DFT results

Within SevenNet-0 (machine-learned potential), TiTaW4 in F-43m is found to have a volume per atom of 17.4 A^3/atom. Au3Ag6In2 in C2/m was studied in DFT-r2SCAN, where its volume per atom equals 18.1 A^3/atom. Within EAM (force field), FeCo3 in Pm-3m is found to have a volume per atom of 11.3 A^3/atom. 1T-vanadium diselenide (P = 1.5 GPa) was studied in r²SCAN+D3(BJ), where its volume per atom equals 19.6 A^3/atom.